* (1 1 0)-oriented orthorhombic YSc2InN4 surface (Imma), d_slab = 11.5 Å: HSE valence band maximum below the vacuum level 4.25 eV